1. Si, Te-Se pair (Te_Si–Se_Si), charge +2, atom: Se with 3 Si at 2.40 Å, part of the defect: PBEsol ΔSCF on r2SCAN geometries (remark: such values missed their lab check, which had only other elements; one k-point can split like atoms by about 0.3 eV; less sure, as charge may have moved towards the hole) ΔEB(Se 3d) relative to Se_Si (q = 0) 0.32 eV
2. In1 P1, Se-Cd pair (Se_P–Cd_In), charge 0, atom: Se with 3 In at 2.68 Å and 1 Cd at 2.77 Å, part of the defect: PBEsol ΔSCF on r2SCAN geometries (remark: such values missed their lab check, which had only other elements; one k-point can split like atoms by about 0.3 eV) ΔEB(Se 3d) relative to Se_P (q = +1) -0.40 eV
3. non-crystalline HfO2 on top of a single WSe2 monolayer, Se atom (bonded to 1 O at 1.72 Å and 3 W at 2.49 to 2.54 Å; 1.7 Å from the defect's centre; 1.4 Å into the monolayer WSe2 from the interface) at an O dangling bond (backed by one Hf) (charge +1; 0.3 Å into the amorphous HfO2 from the interface) in a stack: HSE06 ΔSCF on HSE06+D3(BJ) geometries (remark: atoms' shifts narrowly missed their lab check; one small model of the interface; includes a wider rearrangement of the stack; atoms move off their sites) Se 3d core-level binding-energy shift relative to the mean line inside the defect-free monolayer WSe2 2.07 eV
4. 2H-WSe2 (P63/mmc), Cl on Se's site next to Ta on W's site, 2H polytype, at the measured lattice, charge 0, atom: Se with 2 W at 2.53 Å and 1 Ta at 2.56 Å, 2.6 Å from the defect: r2SCAN ΔSCF (remark: such values missed their lab check, which had only other elements) EB(Se 3d) − EB(Se 3d, perfect crystal) -0.22 eV, Se 3d initial-state CLS vs. defect-free bulk -0.25 eV, ΔEB(Se 3d) due to final-state effects (vs. the pristine host) 0.03 eV